Computed values

Hf₂ZrSn₂Se₁₀ in P3̄m1, +2% biaxial strain in the (0001) plane by HSE06+D3 => strain normal to the (0001) plane -0.969 %
HgZn₃S₂Se₂ in R3m, +1% biaxial strain in the (0001) plane by HSE06 => strain normal to the (0001) plane -0.629 %
UPt2Sn in P63/mmc, +2.4% biaxial strain in the (0001) plane by PBEsol => strain normal to the (0001) plane -3.531 %
Nb4WSe10 in R3m, +3% biaxial strain in the (0001) plane by r²SCAN+rVV10 => strain normal to the (0001) plane -1.419 %
TaWMo₂Co₁₂ in P6̄m2, +1% biaxial strain in the (0001) plane by r2SCAN => strain normal to the (0001) plane -0.652 %
In₅GaAlP₇ in R3m, -2.4% biaxial strain in the (0001) plane by r2SCAN => strain normal to the (0001) plane 1.316 %
V3FeAl2C2 in P3m1, +2% biaxial strain in the (0001) plane by r2SCAN => strain normal to the (0001) plane -1.334 %
InGa₇Te₂Se₆ in P3m1, +1.6% biaxial strain in the (0001) plane by HSE06+D3 => strain normal to the (0001) plane -0.367 %
VMn₃Se₆ in R3̄, +1.6% biaxial strain in the (0001) plane by r2SCAN => strain normal to the (0001) plane -1.315 %
Sn2S3Se in P3m1, +2% biaxial strain in the (0001) plane by r²SCAN+D3(BJ) => strain normal to the (0001) plane -1.580 %
ordered Ga₀.₂₅Al₀.₇₅As in R3m, -1% biaxial strain in the (0001) plane by PBEsol => strain normal to the (0001) plane 0.532 %
Hf₄N₃ in R3̄m, +1.5% biaxial strain in the (0001) plane by r2SCAN => strain normal to the (0001) plane -0.894 %
Hf₂SnSSe₅ in P3m1, +1% biaxial strain in the (0001) plane by HSE06+D3 => strain normal to the (0001) plane -0.511 %
TiWCSi in R3m, -1.2% biaxial strain in the (0001) plane by r2SCAN => strain normal to the (0001) plane 1.409 %
Ti₃STe₅ in P3m1, +3% biaxial strain in the (0001) plane by r²SCAN+D3(BJ) => strain normal to the (0001) plane -2.940 %
MnRe₂O₈ (manganese(II) perrhenate) in P3̄m1, +1% biaxial strain in the (0001) plane by r²SCAN+rVV10 (remark: not the ground state) => strain normal to the (0001) plane -3.177 %
ScBiS3 in R3c, +2% biaxial strain in the (0001) plane by HSE06 => strain normal to the (0001) plane -1.753 %
InYAl₂N₄ in P3m1, -1.5% biaxial strain in the (0001) plane by PBEsol => strain normal to the (0001) plane 1.194 %
Co3Cu in P-6m2, -1.6% biaxial strain in the (0001) plane by PBEsol => strain normal to the (0001) plane 1.034 %
YIn5AlN7 in R3m, +1% biaxial strain in the (0001) plane by r2SCAN => strain normal to the (0001) plane -0.499 %
AgCo₄Ni₃ in P3m1, -0.75% biaxial strain in the (0001) plane by PBEsol => strain normal to the (0001) plane 0.463 %
UHg₂ in P6/mmm, +1.2% biaxial strain in the (0001) plane by PBEsol => strain normal to the (0001) plane -0.844 %
NiCo₂HfO₆ in R3, +1.6% biaxial strain in the (0001) plane by PBEsol => strain normal to the (0001) plane -2.204 %
Sr₃Ga₃Ge₂TaO₁₄ in P321, +2% biaxial strain in the (0001) plane by HSE06 => strain normal to the (0001) plane -1.461 %